Calculated properties

PBEsol on HSE06 geometries run on zinc blende SiGe, V_Si-Sn_Ge, an ordered alloy, charge 0, spin 1, about C3v symmetry, nucleus: Ge with 4 Si at 2.39 to 2.41 Å, 4.01 Å from the atom with the most spin, mean of 6 alike (remark: the ground state is unsure; probably depends on the cell's size; the isotropic part lacks core polarization) finished: isotropic ⁷³Ge hyperfine coupling a = -1.60 MHz, axial ⁷³Ge hyperfine coupling b (A∥ = a + 2b) = -0.75 MHz
PBEsol on HSE06 geometries run on diamond-cubic germanium, N_Ge-C_Ge, at the measured lattice, charge -2, spin 1/2, about C1 symmetry, nucleus: Ge with 4 Ge at 2.45 to 2.54 Å, 5.61 Å from the atom with the most spin (remark: probably depends on the cell's size; rough, as it's sensitive to the k-mesh; the isotropic part lacks core polarization) finished: isotropic ⁷³Ge hyperfine coupling a = -18.7 MHz, axial ⁷³Ge hyperfine coupling b (A∥ = a + 2b) = -2.74 MHz